Computed values

Compound  Case  Theory  Remark  Transition-state energy referenced to the reactants at infinite separation [eV]  Barrier height measured from the adsorbed state [eV]  Reaction energy before product desorption, relative to the separated reactants [eV]  Reaction energy from the separated reactants to the separated products [eV]
amorphous SiO2 film surface with an areal OH density of 4.1/nm²  reaction [C5H13O2Si]* + Mo(CO)6 → [C5H13O2Si]Mo(CO)5* + CO at a full inhibitor layer of trimethoxy(propyl)silane (bound by Si(nPr)(OMe)3 + H* → SiC5H13O2* + CH4O; 2.8 per nm²), simulation cell cross-section 1.45 nm²  rev-vdW-DF2//r2SCAN+rVV10  not checked against measurements; one patch of a glass that a learned potential made; the slab has a lower form  1.27  1.72  0.96  0.96